First-principles data

[r²SCAN+rVV10] C16H12CoN6S2 [C2/c, no. 15]: density-of-states mass of conduction electrons = 9.1 m₀, effective conduction band density of states (300 K) = 6.9e+20 cm^-3, energy distance to the next-lowest conduction band with the same spin orientation = 0.00 eV, spin splitting between the conduction band edges = 1.14 eV, hole mass = 34 m₀, valence-band density-of-states effective mass = 7.7 m₀
[r²SCAN+rVV10 shifted to the HSE06 gap] Rb3NdTb2Se6 [C2/m, no. 12]: long-wavelength limit of the optical refractive index n_∞ = 2.27, electronic contribution to the dielectric constant = 5.16, refractive index at a wavelength of 589 nm = 2.42, birefringence Δn at long wavelengths = 0.115, birefringence at 589 nm = 0.161, Abbe value = 11